Task: estimate the r²SCAN+rVV10 result for a trigonal tellurium(10-10)/rhombohedral Ba<sub>3</sub>Nb<sub>2</sub>O<sub>8</sub>(01-15) junction.
Answer: work of separation 0.34 J/m², shortest distance across 2.81 Å and interface dipole -0.01 eV

Task: estimate the r²SCAN with HSE06 band edges result for Cd3Rh on amorphous ZrO2 (remark: a learned potential made the glass; doubtful).
Answer: hole barrier 4.036 eV

Q: What does r²SCAN with HSE06 band edges give for AlGaN<sub>2</sub>(0001) with a Sn<sub>4</sub>As<sub>3</sub> overlayer (remark: this method failed its lab check)?
A: The electron barrier is 1.10 eV and the hole barrier is 3.09 eV.

Q: What does r²SCAN+rVV10 give for Fm-3m VH2(111) on P63/mmc MnTe(10-10)?
A: The shortest distance across is 2.00 Å.

Q: What does r²SCAN+rVV10 give for I-42m V3S(110) on Pm-3m KMgH3(110) (remark: this method failed a lab check: work of separation)?
A: The work of separation is 1.40 J/m².

Q: What does r2SCAN give for a-HfO<sub>2</sub> covered by OsY (remark: a learned potential made the glass)?
A: The work function of the parted electrode is 2.928 eV and the unrelaxed work of separation is 3.199 J/m².

Task: estimate the r²SCAN with HSE06 band edges result for silicon(001) with a dihafnium silicide overlayer, with Ge segregation (remark: this method failed its lab check).
Answer: electron barrier 0.32 eV and hole barrier 0.80 eV

Q: What does r²SCAN+rVV10 give for Au(001) on MoO2(−101) (tugarinovite structure)?
A: The work of separation is 0.59 J/m², the work of adhesion (at most twice the metal's surface energy) is 0.59 J/m², the contact angle is 125 degrees and the spacing is 2.31 Å.

Q: What does r²SCAN+rVV10 with HSE06 band edges give for a hexagonal tungsten diselenide (0001)/hexagonal cadmium sulfide (0001)A stack?
A: The valence offset (film less substrate) is 1.83 eV and the conduction offset (film less substrate) is 1.05 eV.
As measured, the interface of WSe2 with CdS (wurtzite) has a valence band offset of 0.6 eV (WSe2's edge is the higher, textured CdS(0001) film on WSe2(0001), photoemission).

Task: estimate the r²SCAN with HSE06 band edges result for Hf3Si2 on AlGaAs2(110) (remark: this method failed a lab check: a barrier's change between two contacts on one III–V crystal; this method failed a lab check: a barrier's change between two nitrides or other such compounds on Si or Ge).
Answer: electron barrier 0.84 eV and hole barrier 0.90 eV

Task: estimate the r²SCAN+rVV10 result for a chalcopyrite silver gallium telluride (101)/rhombohedral copper indium oxide (01-12) junction.
Answer: work of separation 0.57 J/m², shortest distance across 1.92 Å and interface dipole 0.09 eV

Task: estimate the r²SCAN+rVV10 result for a fcc rhodium(111)/hexagonal beryllium oxide (0001)A junction.
Answer: shortest distance across 2.33 Å and interface dipole 1.84 eV

Task: estimate the r²SCAN with hybrid band edges result for amorphous Si0.9Al0.1O0.78N0.78 on 4H-SiC (remark: a learned potential made the glass).
Answer: hole barrier 0.808 eV

Q: What does HSE06 with spin–orbit coupling give for a gallium arsenide/Hg<sub>0.375</sub>Zn<sub>0.625</sub>S<sub>0.6875</sub>Se<sub>0.25</sub>Te<sub>0.0625</sub> heterostructure on Ge(110)?
A: The hole barrier from the first layer into the second is 0.691 eV, the theoretical first layer's gap is 1.306 eV and the theoretical second layer's gap is 1.497 eV.

Task: estimate the r²SCAN+rVV10 with HSE06 band edges result for Fm-3m TiN(100) on P4/nmm BaHfN2(001) (remark: this method failed a lab check: a barrier's change between two metals on one substrate).
Answer: electron barrier -0.41 eV and hole barrier 2.55 eV

Task: estimate the dielectric-dependent PBE0 result for the SiGe<sub>3</sub>–a-ZrO<sub>2</sub> interface (remark: a learned potential made the glass; this method failed its lab check).
Answer: theoretical insulator gap 5.448 eV

Task: estimate the r2SCAN result for a-ZrO<sub>2</sub> covered by crystalline Nb<sub>3</sub>Sc, interfacial oxygen 2 nm⁻² (remark: a learned potential made the glass).
Answer: work function of the parted electrode 3.992 eV and unrelaxed work of separation 3.589 J/m²

Q: What does r2SCAN give for a-HfO<sub>2</sub> covered by crystalline NbPt, interfacial oxygen 7 nm⁻² (remark: a learned potential made the glass)?
A: The work function of the parted electrode is 5.467 eV and the unrelaxed work of separation is 3.692 J/m².

Q: What does r2SCAN give for Ti substituting for Ni at the NiSi(001)/Si(001) interface (2D concentration of 0.56×10¹⁴ atoms per cm²) (remark: an idealized interface; this method failed its lab check)?
A: The shift of the electron barrier (doped less clean) is -0.05 eV.

Q: What does r²SCAN+rVV10 give for a rock-salt lanthanum bismuthide (100)/tetragonal hafnium oxide (001) junction?
A: The shortest distance across is 2.42 Å and the interface dipole is -0.26 eV.

Task: estimate the dielectric-dependent PBE0 result for amorphous Mg0.6Hf0.4O1.4 on InP (remark: a learned potential made the glass; this method failed its lab check).
Answer: theoretical insulator gap 6.213 eV

Task: estimate the r²SCAN+rVV10 with HSE06 band edges result for an orthorhombic calcium chloride (110)/rhombohedral iron borate (0001) stack.
Answer: valence offset (film less substrate) 0.79 eV and conduction offset (film less substrate) 4.11 eV

Q: What does HSE06 with spin–orbit coupling give for an InAlP (75% In)/zinc selenide heterostructure on Ge(110) (remark: this method failed a lab check: barrier for electrons)?
A: The electron barrier from the first layer into the second is -0.083 eV.

Task: estimate the r²SCAN with HSE06 band edges result for crystalline NbTaC2 on amorphous HfO2 with 2 O/nm² between them (remark: a learned potential made the glass; doubtful).
Answer: hole barrier 3.074 eV

Q: What does r²SCAN with HSE06 band edges give for germanium(111) with a NbAu<sub>2</sub> overlayer (remark: this method failed its lab check)?
A: The electron barrier is 0.57 eV and the hole barrier is 0.08 eV.

Q: What does HSE06 with r²SCAN's spin-orbit shift give for monolayer gallium germanium telluride stacked on monolayer bismuth triiodide?
A: The theoretical lower sheet's gap is 2.164 eV and the theoretical upper sheet's gap is 1.585 eV.

Q: What does r²SCAN+rVV10 give for bilayer TaFe<sub>2</sub>Te<sub>2</sub>?
A: The normal stiffness is 54.0 GPa/nm and the gap between the layers' outermost nuclei is 3.403 Å.

Q: What does r²SCAN+rVV10 with HSE06 band edges give for magnesium(0001)/monolayer phosphorene (remark: this method failed a lab check: a barrier's change between two contacts, against spectra)?
A: The electron barrier is 0.316 eV and the hole barrier is 1.202 eV.

Q: What does HSE06 give for Pd in place of Ni at the interface of NiSi(010) on Si(001) (1.69×10¹⁴ per cm²) (remark: an idealized interface; the same calculation in r2SCAN failed its lab check)?
A: The electron barrier is 0.69 eV and the hole barrier is 0.46 eV.

Q: What does r²SCAN+rVV10 give for monolayer phosphorene on Re(10-10)?
A: The unrelaxed work of separation is 3.973 J/m², the spacing is 1.634 Å, the work function of the contact is 4.833 eV and the change of vacuum level on adding the sheet is -0.059 eV.

Q: What does r²SCAN+rVV10 give for an orthorhombic chromium monoboride (010)/perovskite SrBiO<sub>3</sub>(010) junction (remark: this method failed a lab check: work of separation)?
A: The work of separation is 3.12 J/m².

Task: estimate the a dielectric-dependent hybrid with spin–orbit coupling result for a β-(Al<sub>0.125</sub>Ga<sub>0.875</sub>)<sub>2</sub>O<sub>3</sub>/β-Al<sub>0.75</sub>In<sub>0.25</sub>GaO<sub>3</sub> heterostructure on β-Al<sub>0.75</sub>In<sub>0.25</sub>GaO<sub>3</sub>(−201) (remark: this method failed a lab check: barrier for holes).
Answer: hole barrier from the first layer into the second -0.087 eV